DFT results

| formula | symmetry | system | method | remark | computed Eg [eV] | experimental value |
|---|---|---|---|---|---|---|
| Rb2ThAu2Se4 | C2/m | - | HSE06 hybrid DFT | - | 1.63 | - |
| ordered SnS1.5Te0.5 | C2/m | - | HSE06+D3(BJ) | - | 0.00 | - |
| In2GaAlN4 | P-42m | -3% biaxial strain parallel to (001) | MS-B86bl | - | 0.83 | - |
| ordered Ta0.25Nb0.75Se2 | R-3m | - | r2SCAN+D3(BJ) | - | 0.00 | - |
| LuHfGe4 | Pm | - | SCAN+rVV10 | doubtful: the cell isn't fully relaxed | 0.00 | - |
| MgSnO3 | P21/m | uniaxially strained by -2.4% along [010], zero transverse strain | r2SCAN meta-GGA | - | 3.24 | MgSnO3 (phase not stated): optical gap 3.38 eV (film, direct allowed, spray-deposited from 1:1 Mg:Sn solution, annealed at 500 C, Tauc plot) |
| scheelite LuNbO4 | - | - | r2SCAN meta-GGA | - | 4.22 | - |
| CsMgBiBr6 | P312 | - | r2SCAN0 | - | 5.34 | - |
| stannite Cu2CdGeTe4 | - | uniaxial strain ε = +1.6% along [001] | GW (G0W0@HSE06) | - | 0.57 | - |
| ZrMoS4 | Pmmn | uniaxial strain ε = +1.2% along [100] | r2SCAN+D3(BJ) | - | 0.00 | - |
| LiBrF2 | P63/mmc | - | DFT (PBEsol) | - | 0.69 | - |
| Ru3PtNi2 | P3m1 | - | HSE06 hybrid DFT | doubtful: the cell isn't fully relaxed | 0.00 | - |
| Sn3Si4C3 | R3m | +3% biaxial strain parallel to (0001) | AM05 | - | 0.00 | - |
| CaO2 | Immm | pressure: 2.5 GPa | r2SCAN meta-GGA | - | 2.49 | - |
| Sr3V2O8 | R-3m | +1.5% biaxial strain in the (10-10) plane | optB88-vdW | - | 3.64 | unstrained Sr3V2O8 (rhombohedral, R-3m): optical gap 3.85 eV (fundamental absorption boundary, optical absorption) |
| CaAg2Te2 | P-3m1 | - | DFT-LDA | - | 0.90 | - |
| ZnScIrPt | F-43m | - | HSE06 hybrid DFT | - | 0.00 | - |
| W2MoGeC4 | P3m1 | under biaxial strain of +1% in the (11-20) plane, other dimensions fixed | HSE03 | - | 0.00 | - |
| ScZrIn | P63/mmc | - | HSE06 hybrid DFT | - | 0.00 | - |
| Ca2CoO3 | Immm | - | DFT-LDA | - | 0.00 | - |
| Pb3O4 | Pbam | uniaxial strain ε = +4.5% along [010] | HSE06 hybrid DFT | - | 1.83 | unstrained Pb3O4 (P42/mbc): band gap 2.1 eV (diffuse reflectance spectroscopy) |
| pyrochlore Sc2Si2O7 | Fd-3m | at 4 GPa | DFT (PBEsol) | - | 3.88 | - |
| Zr4GaSnN2 | P-6m2 | - | HSE06 hybrid DFT | - | 0.00 | - |
| HfNi5 | Cmmm | -1.5% biaxial strain parallel to (100) | HISS | - | 0.00 | - |
| NaInPbO4 | I-4 | - | SCAN | - | 1.47 | - |
| L12 PtNi3 | - | +1.5% biaxial strain parallel to (001) | r2SCAN+SOC | - | 0.00 | - |
| ordered In2.5Ga0.5S4 | I-4 | uniaxial strain ε = -1% along [110] | r2SCAN+D3(BJ)-ATM | - | 0.00 | - |
| ScIr2In | Fm-3m | - | DFT-LDA | - | 0.00 | - |
| TaSn | Cmmm | - | rev-vdW-DF2 | - | 0.00 | - |
| pyrite-type SnO2 | Pa-3 | +2.25% shear strain between [110] and [001] | r2SCAN+rVV10 | - | 1.67 | SnO2 (P42/mnm): band gap 3.7 eV (n-type) |
| InGaSSe | R3m | -3% biaxial strain in the (0001) plane, other dimensions held | HSEsol | - | 1.83 | - |
| Mg4SiGeO8 | P3m1 | - | PBEsol+D3(BJ) | - | 4.03 | - |